According to DFT (r2SCAN), a neutral Zr self-interstitial in Sc-Hf-Zr compound ScHfZr6 in P-6m2 (24-atom simulation cell, with respect to the elemental phases) has a formation energy of 2.92 eV. At the DFT-PBEsol level, the (001) surface of BaAg4As2 in P42/mnm (6.4 Å film) shows a density of states within about 0.2 eV of the Fermi level of 0.324 states/eV per atom. At the BEEF-vdW level, the Sr-Pd-In-Sn compound Sr2PdIn2Sn4 in I4/mmm shows a density of states within about 0.4 eV of the Fermi level of 0.489 states/eV per atom. According to DFT-PBEsol, a neutral Hf-on-Ge antisite in hafnium niobium germanide (Hf2NbGe) in P4/mmm (32-atom simulation cell, with respect to the elemental phases) has a formation energy of 2.20 eV.